Calculated properties

optB86b-vdW on r2SCAN geometries predicts that Ru migration by the vacancy mechanism in OsAl (Pm-3m) (on Al's site, paired with a vacancy of Al) (remark: not checked against measurements; in the lowest pair an atom of Os has filled the Al vacancy and left its own site empty) has a solute-vacancy binding energy (positive if they attract) of 0.93 eV.

DFT-r2SCAN gives a Ta substitutional on Al (TaAl) in 2H-AlN (net spin 2 μB at charge 0 and 3 μB at charge -1) a mass-weighted displacement ΔQ between the charge states (0/-1) of 5.35 amu^½ Å and a largest displacement of an atom between the charge states (0/-1) of 0.36 Å.

DD-r2SCAN predicts that the P-vacancy pair (PSi–VSi) in zincblende Si$_{0.5}$Ge$_{0.5}$ (#216) (an ordered alloy, net spin 0 μB at charge +1 and 1 μB at charge 0) (remark: the same atoms are lower as another defect; the spin is unsure) has a transition level above valence band (+1/0) of 0.09 eV and a transition level below conduction band (+1/0) of 1.01 eV.

B2GP-PLYP-D3(BJ)//ωB97X-D3(BJ) gives the gas-phase dissociative ionization e⁻ + Se(NMe2)(OH) → Se(OH) + NMe2⁺ (rearranged) + 2 e⁻ (remark: not checked against measurements) a thermochemical threshold energy at 0 K of 7.98 eV.

r2SCAN+rVV10//rev-vdW-DF2 predicts that the dissociation of adsorbed CH$_3$CH$_2$I into CH$_2$CH$_2$I* and H* on Ru(0001) bearing 1.3 hexafluoroacetylacetonate per nm² (1.59 nm² cell, hfac: hexafluoroacetylacetonate) (remark: the same calculation in rev-vdW-DF2 missed its lab check on clean surfaces' barriers; a reactant or product has no intact minimum; the clean surface's cell may differ in width; the clean surface's value is doubtful; further bonds break past the saddle) has an energy of the transition state less that on the clean surface, both relative to the gas of -0.11 eV.

optB88-vdW//rev-vdW-DF2 gives the reaction Al(CH3)3* → Al(CH3)2* + CH3* on Rh(211) precovered with 7.5 CH3 per nm² (1.07 nm² cell) (remark: the same calculation in rev-vdW-DF2 missed its lab check on clean surfaces' barriers; the layer rearranges into a higher form than its reference, and a lower one may exist) an energy of the transition state relative to the gas-phase reactant of 0.63 eV.

HSE06 on r2SCAN geometries gives an O atom (bonded to 3 Ga at 1.86 to 1.91 Å) in amorphous Ga-Zn-O with Ga:Zn = 5:1 (defect-free, quenched sample 4) (remark: such values missed their lab check; a learned potential made the glass) a quadrupole coupling C_Q of ¹⁷O of 5.59 MHz.

G0W0@ωB97X-D3(BJ)//ωB97X-D3(BJ) predicts that gaseous CoCp(CO)(NCMe) (name: (acetonitrile)(carbonyl)(cyclopentadienyl)cobalt) (remark: not checked against measurements; a ground state's spin is unsure) has a binding energy of occupied level 19 (counted from the highest, with levels of like energy grouped) of 22.0 eV, a binding energy of occupied level 20 (counted from the highest, with levels of like energy grouped) of 25.4 eV, a binding energy of occupied level 21 (counted from the highest, with levels of like energy grouped) of 26.5 eV, a binding energy of occupied level 22 (counted from the highest, with levels of like energy grouped) of 29.4 eV and a binding energy of occupied level 23 (counted from the highest, with levels of like energy grouped) of 33.3 eV.

G0W0@ωB97X-D3(BJ)//ωB97X-D3(BJ) predicts that gaseous SbOF3 (name: trifluorooxoantimony) has a binding energy of occupied level 1 (counted from the highest, with levels of like energy grouped) of 12.5 eV.

r2SCAN+rVV10 gives wurtzite GaN with Mg on 16.7% of the cation sites and Hf on 16.7% of the cation sites ((0001) film at 0% biaxial strain, one quasi-random Ga32Mg8Hf8N48 cell) a mean Born effective charge of N (perpendicular to c) of -2.69 e and a mean Born effective charge of N (along c) of -2.87 e.

PBEsol + Kubo-Greenwood predicts that a random distribution of Ti on the Al sublattice of Al (#225) (12.0 per 100 lattice sites, atoms at rest, averaged over directions) has a residual resistivity of 67.4 μΩ cm and a residual resistivity per defect concentration of 5.6 μΩ cm per % of sites.

rev-vdW-DF2 gives SiCl2CH3 adsorbed on Ni/Si-terminated NiSi(010) (axes b < a < c) (remark: this method missed its lab check) a formation energy (against CH4(g), SiH4(g), HCl(g) and H2(g)) of -2.57 eV.

DFT-r2SCAN gives an O vacancy with added 2 Cl near the interface of SiO2 on Si(001) (model 2) (0.8 Å into the Si from interface 1) (remark: one site in one model; includes a wider rearrangement of the stack; not checked against measurements) a binding energy (positive if bound) relative to 2 free Cl atoms (charge 0 before and after) of 5.62 eV, a binding energy (positive if bound) relative to 2 free Cl atoms (Fermi level at the VBM of Si) of 5.62 eV, a binding energy (positive if bound) relative to 2 free Cl atoms (Fermi level at mid-gap of Si) of 5.62 eV and a binding energy (positive if bound) relative to 2 free Cl atoms (Fermi level at the CBM of Si) of 5.62 eV.

DFT-r2SCAN predicts that an O atom (bonded to 2 Ga and 1 Zn; 2.83 Å from the defect) at an O vacancy (charge 0; the missing O was bonded to 2 Ga and 1 Zn; nearest metals Ga at 1.5 Å, Ga at 1.6 Å, Zn at 2.2 Å, Zn at 3.6 Å and Zn at 3.6 Å) in amorphous In-Ga-Zn-O (In:Ga:Zn = 1:4:1) (remark: not checked against measurements; a learned potential made the glass; with the core hole its sign may differ) has an initial-state O 1s binding-energy shift (relative to its element's mean in the defect-free film) of -0.09 eV and an initial-state O 1s binding-energy shift (relative to the same atom without the defect) of -0.10 eV.

r2SCAN+rVV10 + harmonic transition-state theory on rescaled r2SCAN geometries and vibrations predicts that interstitial B (B$_\text{i}$) diffusion in Hf (#194) (in the fastest direction, within the (001) plane, under 1 bar each of B2H6 and H2, as if the solution stayed dilute and no compound formed) (remark: the same calculation in r2SCAN missed its lab check on diffusivities; beyond the dilute limit, so only a formal value) has a log10 of the permeability in atoms/(m s) (100 °C) of 10.0, a log10 of the permeability in atoms/(m s) (400 °C) of 18.1 and a log10 of the permeability in atoms/(m s) (800 °C) of 22.0.

PBEsol + non-self-consistent spin-orbit coupling on rescaled r2SCAN geometries predicts that an unsupported (112) film with a thickness of 1.88 nm, made of Al$_3$Hf (#139) (D022 structure, 8 atomic layers, 300 K, current along [11-1]) (remark: not checked against measurements) has a ballistic conductance per width (Fermi level shifted by -0.2 eV) of 8.72 G₀/nm, a ballistic conductance per width (Fermi level shifted by -0.1 eV) of 7.97 G₀/nm, a ballistic conductance per width (Fermi level shifted by +0.1 eV) of 8.38 G₀/nm and a ballistic conductance per width (Fermi level shifted by +0.2 eV) of 7.70 G₀/nm.

r2SCAN + one-dimensional multiphonon theory with HSE06 coupling gives a vanadium substitutional on Zr in m-ZrO$_2$ (net spin 0 μB at charge +1 and 1 μB at charge 0) (remark: from an extrapolated curve; other routes probably dominate; such values missed their lab check badly, and real capture can be far faster) a direct multiphonon capture cross-section at 300 K (electron capture at charge +1) of 4.9e-21 cm².

DFT-HSE06 gives Os on Zn's site in wurtzite ZnO (P63mc) (charge +1, spin 3/2, about Cs symmetry, nucleus: Zn with 4 O at 1.95 Å, 3.47 Å from the atom with the most spin, mean of 2 alike) (remark: the ground state is unsure; the isotropic part lacks core polarization) a principal ⁶⁷Zn hyperfine value (smallest in size) of 5.09 MHz, a principal ⁶⁷Zn hyperfine value (middle in size) of 5.32 MHz and a principal ⁶⁷Zn hyperfine value (largest in size) of 6.68 MHz.

r2SCAN ΔSCF on r2SCAN+rVV10 geometries predicts that an O atom (bonded to C, and to 2 La of the surface) of intact adsorbed acetic acid on hydroxylated hexagonal La2O3(0001), with 10.0 OH per nm² (coverage 0.83 per nm²) (remark: not checked against measurements; one of several forms of this termination; the surface is metastable, as it has a lower form; at best metastable, as a reacted form is lower; a bond of the surface opens) has an initial-state part of the O 1s shift (relative to O bonded to C in gaseous AcOH) of -1.96 eV.

r2SCAN ΔSCF on HSE06 geometries gives a Ga atom (bonded to 3 O at 1.87 to 1.91 Å and 1 N at 1.90 Å; bonded to the added N; 2.6 Å into the amorphous InGaZn4O7 from the interface) at an O vacancy with added N (charge -1; 0.9 Å into the amorphous InGaZn4O7 from the interface) in a stack of Al$_2$O$_3$ on InGaZn$_4$O$_7$ (both amorphous) (remark: atoms' shifts narrowly missed their lab check; one small model of the interface) a core-level Ga 2p binding-energy shift (relative to the mean line inside the amorphous InGaZn4O7 without the defect) of -0.56 eV.

rev-vdW-DF2 predicts that the band of the Ti-O stretch of OH bonded to Ti (the lower in wavenumber of 2 such; 3 modes per cell) on hydroxylated anatase TiO$_2$(001) surface (4.7 terminal OH/nm²) (1.3 nm² cell) (remark: not checked against measurements; the real surface's full reconstruction is left out) has an infrared intensity (per cell, field normal to the surface) of 41 km/mol.

DFT-r2SCAN predicts that a Zn substitutional on N (ZnN) in Ti$_2$CN (#141) (an ordered alloy) has a Bader charge of Zn of -0.69 e, a magnetic moment of Zn of 0 μB, a relaxation volume of 12.0 Å³, a shortest Zn-Ti distance of 2.34 Å and a shortest Zn-C distance of 3.03 Å.

transition-state theory on r2SCAN+rVV10 gives the reaction Si3H8(g) → SiH(SiH3)2* + H* (dissociative adsorption; SiH(SiH3)2 goes to the Si adatom and H to the Si rest atom) at an adatom and the nearest rest atom (bare Si and bare Si) on clean Si(111)-2×2, adatom reconstruction (1.54 nm² cell) (remark: this method missed its lab check on barriers) a log10 of the rate of crossing the barrier in s⁻¹ (from the gas at 1 Torr, per free site, 400 °C) of 0.1, a log10 of the rate of crossing the barrier in s⁻¹ (from the gas at 1 Torr, per free site, 600 °C) of 0.5, a log10 of the rate of crossing the barrier in s⁻¹ (from the gas at 1 Torr, per free site, 800 °C) of 0.7, a log10 of the rate of crossing the barrier in s⁻¹ (from the gas at 1 Torr, per free site, 1000 °C) of 0.9, a log10 of the rate constant of crossing the barrier in s⁻¹ (from the adsorbed state, 400 °C) of 8.0 and a log10 of the rate constant of crossing the barrier in s⁻¹ (from the adsorbed state, 600 °C) of 8.9.

harmonic transition-state theory on rev-vdW-DF2 gives the AlI$_3$* + CuI* → AlI$_4$* + Cu* step on the (101) facet of θ-phase CuAl$_2$ with Al/Cu termination (remark: this method missed its lab check on barriers; further bonds break past the saddle) a log10 of the forward rate constant in s⁻¹ (200 °C, per site at unit coverages) of 4.0, a log10 of the forward rate constant in s⁻¹ (300 °C, per site at unit coverages) of 5.6, a log10 of the forward rate constant in s⁻¹ (400 °C, per site at unit coverages) of 6.7 and a log10 of the backward rate constant in s⁻¹ (300 °C, per site at unit coverages) of 13.1.